First-principles data

| crystal | method | axial zero-field splitting (ZFS) constant D [MHz] | rhombic ZFS parameter [MHz] | isotropic part of the ¹³C hyperfine tensor at C1 [MHz] | electron–nuclear dipolar coupling b for the ¹³C nucleus at C1 [MHz] |
|---|---|---|---|---|---|
| neutral SV center in 3C-SiC (cap C, side Ge, back Ge) under (−2, +2, +2)% strain | VASP (PBE) | 1763 | 6.84 | 60.9 | 18.5 |
| NV⁻ in diamond at (+1.8, +1.8, 0)% strain | VASP (PBE) | 2690 | 0.611 | 87.7 | 26.4 |